[HSE06 ΔSCF on r²SCAN+rVV10 geometries] amorphous HfO2 with 6.7 OH per nm², surface O atom (bonded to H and Hf, and to Zn of the adsorbate; donating an H bond to O; 0.1 Å below the adsorbate-free surface's top heavy atom) beside the adsorbed product of the step O-H* + ZnEt2 → O-ZnEt* + C2H6, coverage 0.84 per nm² (remark: its lab check passed, but had no case like this; one small patch, and a learned potential made the glass; the product may have lower forms): O 1s BE (vs. E_vac of the adsorbate-free surface, one-point calibration to experiment) = 535.70 eV, EB(O 1s) − EB(substrate O 1s) = 1.35 eV
[HSE06] alpha-quartz silicon dioxide (space group P3221), vacancy-S pair (v_{O}–S_{O}), charge +1, spin 1/2, about C1 symmetry, nucleus: O with 2 Si at 1.61 Å, 1.61 Å from the atom with the most spin (remark: this charge is never the stable one): ¹⁷O isotropic hyperfine coupling constant = -51.2 MHz, A_dip(¹⁷O) (A∥ = A_iso + 2A_dip) = -7.99 MHz, ¹⁷O quadrupolar coupling constant CQ = -5.31 MHz, ηQ = 0.10, N↑ − N↓ in the atom's Voronoi cell = 0.052 electrons, s-projected spin magnetization within the atom's PAW sphere = 0.006 electrons